| crystal | symmetry | case | method | remark | result |
|---|---|---|---|---|---|
| ordered Sc<sub>0.5</sub>Ga<sub>0.5</sub>N | P3m1 | neutral interstitial oxygen, 36-atom cell, from the pure elements | PBEsol | - | formation enthalpy -0.52 eV |
| Pd | - | - | PBEsol | doubtful | density of electronic states g(E) within roughly 0.4 eV on either side of the Fermi level 1.654 states/eV per atom |
| Cr<sub>2</sub>VTe<sub>4</sub> (001) surface | C2/m | 6.1 Å film | PET-OMat-S (machine-learned potential) | - | γ<sub>surf</sub> 0.56 J/m² |
| SnSTe | P3m1 | nanosheet, 1 layer | LDA | doubtful: it includes the strain energy of another functional's geometry | formation energy from the elements -0.17 eV per atom |
| NaAgTe | P4/nmm | neutral sodium vacancy, 24-atom cell | PBE | - | average nearest-neighbor outward relaxation at the defect site -0.042 angstrom; maximum host-atom displacement Δr<sub>max</sub> 0.094 angstrom |
| cubic perovskite BaMoO<sub>3</sub> | Pm-3m | neutral oxygen vacancy, 40-atom cell | PBEsol | - | average nearest-neighbor outward relaxation at the defect site 0.024 angstrom; maximum host-atom displacement Δr<sub>max</sub> 0.034 angstrom |
| HfVO<sub>4</sub> | Cmmm | - | revPBE | - | net spin moment 0.17 μB/atom |
| Ti<sub>3</sub>Co<sub>2</sub>NiSi<sub>3</sub> (110) surface | Amm2 | 5.2 Å film | r2SCAN | - | calculated energy band gap 0.00 eV |